First-principles data

- NiAl3 (Pnma), Si substituting for Ni, 1 in 8: PET-OMat-S (machine-learned potential) substitution energy 2.43 eV
- Mg-Ru-Zn compound Mg3RuZn8 (P3m1), Mg-site Cu (Cu_Mg) (next to 1 Mg, 3 Ru and 12 Zn), 1 out of 9: r²SCAN+SOC substitution energy 1.05 eV
- potassium tin sulfide K2Sn2S5 (C2/c), S-site Cl (Cl_S) (site 1 of 3), 1 out of 20: MACE-MPA-0+D3(BJ) (machine-learned potential) substitution energy -0.53 eV
- CaAuP (P63/mmc), Sb substituting for P, 1 in 8: SevenNet-0+D3(BJ) (machine-learned potential) substitution energy 0.59 eV